First-principles data

Crystal & System & Functional & Remark & Log10 of the equilibrium constant at 25 °C \\
\hline
ligand exchange [Ru(OH)4(H2O)2] + C3H4O4 → [RuO(C3H2O4)(H2O)3] + 2 H2O in water & ligand, in any protonation state: malonate & ωB97M-V/C-PCM//B3LYP-D4 with no outer waters & not checked against measurements, and ωB97M-V/SMD's mean absolute error on binding constants is 9.3 log units & 9.8 \\
conversion of [WO3(C2H4NO2)(OH)]²⁻ and C2H5NO2 to [WO3(C2H4NO2)2]²⁻ and H2O in the aqueous phase & ligand, in any protonation state: glycinate & ωB97M-V/SMD//B3LYP-D4 with 12 explicit outer waters plus a DLPNO-CCSD(T) correction found without them & not checked against measurements, and ωB97M-V/SMD's mean absolute error on binding constants is 2.5 log units & 0.7 \\
reaction [Hf(C2H5NO2)(OH)2(H2O)3]²⁺ + C2H5NO2 ⇌ [Hf(C2H4NO2)(C2H5NO2)(OH)(H2O)3]²⁺ + H2O in aqueous solution & ligand, in any protonation state: glycinate & r2SCAN-D4/SMD//B3LYP-D4 with no outer waters & not checked against measurements, and ωB97M-V/SMD's mean absolute error on binding constants is 9.3 log units & 2.9 \\
conversion of [MoO2(C2O4)(H2O)2] to [MoO2(C2HO4)2(H2O)] in water with uptake of C2H2O4 and release of H2O & ligand, in any protonation state: oxalate & PBE0-D3(BJ)/SMD//B3LYP-D4 with 12 explicit outer waters & not checked against measurements, and ωB97M-V/SMD's mean absolute error on binding constants is 2.5 log units & -5.1 \\
equilibrium in water between reactants [WO2(HPO4)(OH)(H2O)2]⁻ + H3PO4 and products [WO2(H2PO4)2(OH)(H2O)]⁻ + H2O & ligand, in any protonation state: phosphate & PBE0-D3(BJ)/SMD//B3LYP-D4 with no outer waters & not checked against measurements, and ωB97M-V/SMD's mean absolute error on binding constants is 9.3 log units & 7.3 \\